formula; space group; case; theory; remark; result
SiH2Cl2 adsorbed on a silicon-terminated Mo3Si(110) slab precovered with 17.0 oxygen atoms per nm²; -; surface cell area 1.35 nm²; r2SCAN+rVV10//rev-vdW-DF2; "the same calculation in rev-vdW-DF2 missed its lab check on clean surfaces; the surface itself rearranges; the layer rearranges into a lower form than its reference; it may split as it lands; an adsorbed state may be short-lived; the search may have missed a lower arrangement of the layer; may include a further rebuilding of the surface; it binds differently on the clean surface"; adsorption energy difference from the bare surface (positive if weaker) 1.21 eV
CoSi2(111) (bare, Si-Co-Si termination); -; Cl atom (bonded to Si and Co of the surface) of reacted GaCl3 (split into Cl2Ga (on Co and Si) and Cl (on Co and Si)), adsorbed at an areal density of 0.91/nm²; RPBE ΔSCF on r2SCAN+rVV10 geometries; "its lab check passed, but had no case like this; other products may be lower"; Cl 2p3/2 core-level binding energy relative to E_F (calibrated against one experimental peak) 198.81 eV
clean m-HfO2(-111); -; "Si atom (in Cl3Si; bonded to 3 Cl, and to Hf of the surface) of the adsorbed product of the step SiCl3* → SiCl2* + Cl* (earlier: Si2Cl6 dissociates at its bond to SiCl3; SiCl3 = trichlorosilyl), adsorbed at an areal density of 0.76/nm²"; r2SCAN ΔSCF on r2SCAN+rVV10 geometries; "not checked against measurements; the product may have lower forms"; "Si 2p3/2 binding energy shift relative to Si bonded to 3 Cl and Si in gas-phase Si2Cl6 -2.38 eV; initial-state contribution to the Si 2p3/2 core-level shift relative to Si bonded to 3 Cl and Si in gas-phase Si2Cl6 -1.33 eV; final-state contribution to the Si 2p3/2 core-level shift relative to Si bonded to 3 Cl and Si in gas-phase Si2Cl6 -1.05 eV"
B-Nb2O5; C2/c; interstitial Cr; r²SCAN; -; "minimum Cr–O interatomic distance in charge state +6 1.65 Å; minimum Cr–O interatomic distance in charge state +5 1.65 Å; minimum Cr–O interatomic distance in charge state +4 1.76 Å; minimum Cr–O interatomic distance in charge state +3 1.91 Å; minimum Cr–O interatomic distance in charge state +2 1.94 Å; minimum Cr–O interatomic distance in charge state +1 1.92 Å"